First-principles data

Q: What does DFT (LDA) give for HgPb₅Te₆ in C2/m (remark: doubtful: it includes the strain energy of another functional's geometry)?
A: The enthalpy of formation is -0.26 eV/atom.

Q: What does MS-PBEl give for Ga₄In₂La₂PdPt in C222?
A: The enthalpy of formation is -0.73 eV/atom.

Task: estimate the DFT (r2SCAN) result for PbSSeSn in Pmm2.
Answer: enthalpy of formation -0.54 eV/atom

Task: estimate the hybrid DFT (HSE06) result for TiWGe2Si2 in C2.
Answer: enthalpy of formation -0.27 eV/atom

Task: estimate the DFT-PBEsol result for Al₄Bi₃In₂P₃ in P3m1.
Answer: enthalpy of formation -0.08 eV/atom

Task: estimate the MS0 result for GaHfIr₂ in I4/mmm.
Answer: enthalpy of formation -0.84 eV/atom

Q: What does RPA@PBEsol give for L12 AuTi₃ (remark: doubtful: it includes the strain energy of another functional's geometry)?
A: The enthalpy of formation is -0.25 eV/atom.

Task: estimate the PET-MAD-S 1.6 (machine-learned potential) result for Rh3AsP in I212121.
Answer: enthalpy of formation -0.63 eV/atom

Q: What does DFT (r2SCAN) give for WTaGe2Si2 in Amm2?
A: The enthalpy of formation is -0.15 eV/atom.

Q: What does hybrid DFT (HSE06) give for BHfSTi in R3m?
A: The enthalpy of formation is -1.18 eV/atom.

Task: estimate the WC result for BiLiO₈W₂ in I4̄.
Answer: enthalpy of formation -2.07 eV/atom

Q: What does rVV10 give for AlMo in Pmma?
A: The enthalpy of formation is -0.11 eV/atom.

Q: What does hybrid DFT (HSE06) give for B₂GaOS₅Sr in P1?
A: The enthalpy of formation is -0.98 eV/atom.

Task: estimate the PET-OMat-S (machine-learned potential) result for In₅P₄Sb in I4̄.
Answer: enthalpy of formation -0.19 eV/atom

Q: What does r2SCAN+SOC give for InMg₃Rh₃ in R3̄m?
A: The enthalpy of formation is -0.52 eV/atom.

Task: estimate the DFT-PBEsol result for CMgY₃ in Pm3̄m.
Answer: enthalpy of formation -0.23 eV/atom

Task: estimate the DFT (LDA) result for Cr₄NbSc in F4̄3m.
Answer: enthalpy of formation -0.01 eV/atom

Q: What does PET-OMAD-S (machine-learned potential) give for Cu₃Se₂TaTe₂ in Cmm2?
A: The enthalpy of formation is -0.34 eV/atom.

Q: What does DFT (LDA) give for Pt₂S₂Se₄Ti in P3m1?
A: The enthalpy of formation is -0.70 eV/atom.

Task: estimate the PET-OMAD-S (machine-learned potential) result for AlGa₂NP₂ in Cm.
Answer: enthalpy of formation -0.46 eV/atom

Task: estimate the DFT-PBEsol result for Y2Ga2AlN5 in R3m.
Answer: enthalpy of formation -0.92 eV/atom

Q: What does DFT (r2SCAN) give for LaZrCo2Ge2 in P-3m1?
A: The enthalpy of formation is -0.62 eV/atom.

Task: estimate the DFT-PBEsol result for Ga₃InSc₄Sr₄ in I4mm.
Answer: enthalpy of formation -0.38 eV/atom

Task: estimate the r2SCAN+D3(BJ) result for CaMgO₈S₂ in P3̄m1 (remark: doubtful: it includes the strain energy of another functional's geometry).
Answer: enthalpy of formation -2.32 eV/atom